Relaxed structures from a DFT study of CC(O)O adsorbed on Ru(10-15) precovered with 14.8 O per nm²

They can include metastable forms and reference structures, such as a clean host or a free molecule. Learned potentials proposed many of the starting structures, and made any amorphous part.

A slab (C2O22Ru80), relaxed in rev-vdW-DF2 with the first 40 atoms held:
104
Lattice="12.5651 0 0 -1.1695 10.7792 0 0 0 22.5" pbc="T T F"
Ru 6.883 0.747 6
Ru 6.591 3.442 6
Ru 6.299 6.136 6
Ru 6.006 8.831 6
Ru 0.308 0.034 6.134
Ru 0.016 2.728 6.134
Ru -0.276 5.423 6.134
Ru -0.569 8.118 6.134
Ru 4.544 1.856 6.804
Ru 4.252 4.551 6.804
Ru 3.96 7.246 6.804
Ru 3.667 9.941 6.804
Ru 10.535 1.143 6.937
Ru 10.242 3.838 6.937
Ru 9.95 6.533 6.937
Ru 9.657 9.227 6.937
Ru 2.498 0.271 7.607
Ru 2.205 2.966 7.607
Ru 1.913 5.661 7.607
Ru 1.621 8.355 7.607
Ru 8.196 2.252 7.741
Ru 7.903 4.947 7.741
Ru 7.611 7.642 7.741
Ru 7.318 10.337 7.741
Ru 0.159 1.381 8.411
Ru -0.134 4.075 8.411
Ru -0.426 6.77 8.411
Ru -0.718 9.465 8.411
Ru 6.149 0.667 8.544
Ru 5.857 3.362 8.544
Ru 5.564 6.057 8.544
Ru 5.272 8.752 8.544
Ru 10.385 2.49 9.214
Ru 10.092 5.185 9.214
Ru 9.8 7.88 9.214
Ru 9.508 10.574 9.214
Ru 3.81 1.777 9.348
Ru 3.518 4.471 9.348
Ru 3.225 7.166 9.348
Ru 2.933 9.861 9.348
Ru 8.339 0.902 10.028
Ru 8.031 3.594 10.012
Ru 7.758 6.296 10.038
Ru 7.457 8.996 10.021
Ru 1.792 0.192 10.097
Ru 1.493 2.877 10.091
Ru 1.201 5.587 10.091
Ru 0.917 8.285 10.093
Ru 5.972 2.009 10.789
Ru 5.681 4.707 10.793
Ru 5.406 7.414 10.793
Ru 5.092 10.089 10.81
Ru 11.968 1.32 10.931
Ru 11.67 3.992 10.946
Ru 11.107 9.366 10.928
Ru 11.39 6.682 10.96
Ru 3.969 0.477 11.672
Ru 9.726 2.342 11.741
Ru 3.647 3.076 11.678
Ru 3.351 5.863 11.665
Ru 3.114 8.47 11.689
Ru 9.428 5.169 11.802
Ru 9.161 7.76 11.815
Ru 8.821 10.57 11.776
Ru 1.357 4.235 12.311
Ru 1.02 6.935 12.339
Ru 0.747 9.63 12.335
Ru 1.578 1.52 12.356
Ru 7.586 0.826 12.539
Ru 7.243 3.507 12.573
Ru 7.012 6.214 12.555
Ru 6.748 8.916 12.603
O 9.11 3.666 13.037
O 3.218 4.442 13.13
O 8.638 9.158 13.146
O 2.615 9.828 13.136
O 3.442 1.724 13.214
O 2.882 7.135 13.214
Ru 11.013 10.721 13.209
Ru 11.341 8.074 13.278
Ru 11.916 2.772 13.444
Ru 11.62 5.311 13.41
C 9.809 6.492 13.359
O 10.572 1.134 13.458
Ru 5.366 1.942 13.737
Ru 4.821 7.335 13.734
Ru 4.528 10.037 13.734
Ru 5.102 4.653 13.76
O 7.308 2.129 14.008
O 7.026 4.868 14.011
O 6.752 7.526 14.021
O 6.457 10.28 14.019
O 0.614 1.45 14.133
O 0.614 4.171 14.098
O 0.092 6.81 14.109
O -0.221 9.585 14.071
O 10.813 3.941 14.461
C 9.518 6.86 14.814
O 5.266 0.564 15.047
O 4.974 3.263 15.048
O 10.277 7.936 15.029
O 4.413 8.663 15.037
O 4.689 5.973 15.058
O 8.811 6.304 15.614

A slab (C2O22Ru80), relaxed in rev-vdW-DF2 with the first 40 atoms held:
104
Lattice="12.5651 0 0 -1.1695 10.7792 0 0 0 22.5" pbc="T T F"
Ru 6.883 0.747 6
Ru 6.591 3.442 6
Ru 6.299 6.136 6
Ru 6.006 8.831 6
Ru 0.308 0.034 6.134
Ru 0.016 2.728 6.134
Ru -0.276 5.423 6.134
Ru -0.569 8.118 6.134
Ru 4.544 1.856 6.804
Ru 4.252 4.551 6.804
Ru 3.96 7.246 6.804
Ru 3.667 9.941 6.804
Ru 10.535 1.143 6.937
Ru 10.242 3.838 6.937
Ru 9.95 6.533 6.937
Ru 9.657 9.227 6.937
Ru 2.498 0.271 7.607
Ru 2.205 2.966 7.607
Ru 1.913 5.661 7.607
Ru 1.621 8.355 7.607
Ru 8.196 2.252 7.741
Ru 7.903 4.947 7.741
Ru 7.611 7.642 7.741
Ru 7.318 10.337 7.741
Ru 0.159 1.381 8.411
Ru -0.134 4.075 8.411
Ru -0.426 6.77 8.411
Ru -0.718 9.465 8.411
Ru 6.149 0.667 8.544
Ru 5.857 3.362 8.544
Ru 5.564 6.057 8.544
Ru 5.272 8.752 8.544
Ru 10.385 2.49 9.214
Ru 10.092 5.185 9.214
Ru 9.8 7.88 9.214
Ru 9.508 10.574 9.214
Ru 3.81 1.777 9.348
Ru 3.518 4.471 9.348
Ru 3.225 7.166 9.348
Ru 2.933 9.861 9.348
Ru 8.365 0.9 9.999
Ru 8.05 3.591 9.974
Ru 7.787 6.304 10.017
Ru 7.476 8.994 9.989
Ru 1.764 0.159 10.113
Ru 1.468 2.917 10.107
Ru 1.192 5.559 10.128
Ru 0.904 8.305 10.137
Ru 5.951 1.983 10.824
Ru 5.666 4.723 10.799
Ru 5.383 7.399 10.816
Ru 5.082 10.1 10.838
Ru 11.686 4.004 10.911
Ru 11.123 9.366 10.909
Ru 11.988 1.327 10.973
Ru 11.395 6.67 10.957
Ru 3.744 3.133 11.625
Ru 3.455 5.832 11.645
Ru 4.028 0.427 11.653
Ru 9.7 2.391 11.749
Ru 3.145 8.522 11.666
Ru 9.422 5.145 11.796
Ru 9.153 7.763 11.814
Ru 8.852 10.51 11.776
Ru 1.6 1.536 12.326
Ru 1.004 6.931 12.402
Ru 7.227 3.522 12.515
Ru 1.289 4.198 12.452
Ru 7.015 6.211 12.53
Ru 0.675 9.663 12.471
Ru 7.623 0.822 12.585
Ru 6.745 8.895 12.552
O 9.068 3.703 13.078
O 9.523 1.038 13.213
O 2.611 2.965 13.237
O 2.318 5.702 13.238
O 8.631 9.116 13.179
Ru 12.222 0.078 13.262
O 2.878 0.366 13.288
C 9.802 6.463 13.341
Ru 11.291 8.08 13.337
O 2.007 8.417 13.275
Ru 11.913 2.664 13.414
Ru 11.569 5.199 13.479
Ru 5.233 1.93 13.575
Ru 4.965 4.633 13.577
Ru 4.716 7.327 13.573
Ru 4.404 10.009 13.578
O 6.844 4.85 13.95
O 7.1 2.149 13.964
O 6.604 7.504 13.97
O 6.274 10.205 13.986
O -0.035 6.748 14.156
O -0.318 9.552 14.216
O 0.53 4.057 14.262
O 10.738 3.849 14.468
O 12.112 1.218 14.719
O 4.952 0.522 14.827
O 4.607 3.231 14.814
O 4.35 5.936 14.819
C 9.442 6.809 14.786
O 4.062 8.611 14.817
O 10.167 7.89 15.044
O 8.692 6.229 15.532

A slab (O20Ru80), relaxed in rev-vdW-DF2 with the first 40 atoms held:
100
Lattice="12.5651 0 0 -1.1695 10.7792 0 0 0 22.5" pbc="T T F"
Ru 6.883 0.747 6
Ru 6.591 3.442 6
Ru 6.299 6.136 6
Ru 6.006 8.831 6
Ru 0.308 0.034 6.134
Ru 0.016 2.728 6.134
Ru -0.276 5.423 6.134
Ru -0.569 8.118 6.134
Ru 4.544 1.856 6.804
Ru 4.252 4.551 6.804
Ru 3.96 7.246 6.804
Ru 3.667 9.941 6.804
Ru 10.535 1.143 6.937
Ru 10.242 3.838 6.937
Ru 9.95 6.533 6.937
Ru 9.657 9.227 6.937
Ru 2.498 0.271 7.607
Ru 2.205 2.966 7.607
Ru 1.913 5.661 7.607
Ru 1.621 8.355 7.607
Ru 8.196 2.252 7.741
Ru 7.903 4.947 7.741
Ru 7.611 7.642 7.741
Ru 7.318 10.337 7.741
Ru 0.159 1.381 8.411
Ru -0.134 4.075 8.411
Ru -0.426 6.77 8.411
Ru -0.718 9.465 8.411
Ru 6.149 0.667 8.544
Ru 5.857 3.362 8.544
Ru 5.564 6.057 8.544
Ru 5.272 8.752 8.544
Ru 10.385 2.49 9.214
Ru 10.092 5.185 9.214
Ru 9.8 7.88 9.214
Ru 9.508 10.574 9.214
Ru 3.81 1.777 9.348
Ru 3.518 4.471 9.348
Ru 3.225 7.166 9.348
Ru 2.933 9.861 9.348
Ru 8.354 0.897 9.999
Ru 8.05 3.594 9.97
Ru 7.79 6.304 10.02
Ru 7.471 8.996 9.99
Ru 1.765 0.157 10.112
Ru 1.473 2.914 10.104
Ru 1.19 5.566 10.136
Ru 0.902 8.302 10.156
Ru 5.951 1.979 10.832
Ru 5.666 4.729 10.81
Ru 5.384 7.401 10.829
Ru 5.086 10.094 10.849
Ru 11.683 4.006 10.912
Ru 11.373 6.641 10.949
Ru 11.108 9.386 10.895
Ru 11.989 1.331 10.969
Ru 3.736 3.134 11.633
Ru 4.012 0.419 11.668
Ru 9.7 2.382 11.747
Ru 9.394 5.155 11.721
Ru 3.448 5.834 11.654
Ru 9.117 7.757 11.725
Ru 3.131 8.516 11.684
Ru 8.861 10.512 11.782
Ru 1.597 1.533 12.328
Ru 0.97 6.926 12.432
Ru 7.243 3.524 12.508
Ru 1.29 4.192 12.451
Ru 7.071 6.219 12.537
Ru 0.631 9.655 12.499
Ru 7.629 0.817 12.586
Ru 6.79 8.889 12.571
O 9.091 3.758 13.044
O 9.519 1.038 13.224
O 2.607 2.958 13.243
O 2.304 5.711 13.243
Ru 11.243 7.993 13.192
O 8.744 9.041 13.188
Ru 12.194 0.103 13.252
O 2.852 0.343 13.298
O 1.983 8.42 13.291
Ru 11.896 2.665 13.405
Ru 11.585 5.225 13.393
Ru 4.996 4.639 13.55
Ru 4.748 7.325 13.546
Ru 5.251 1.932 13.56
Ru 4.426 10.005 13.561
O 7.121 2.152 13.963
O 6.891 4.857 13.953
O 6.651 7.498 13.984
O 6.299 10.202 13.995
O -0.159 6.773 14.199
O -0.475 9.466 14.204
O 0.519 4.044 14.252
O 10.733 3.911 14.429
O 12.063 1.213 14.732
O 4.956 0.519 14.802
O 4.625 3.237 14.791
O 4.363 5.936 14.788
O 4.08 8.606 14.792
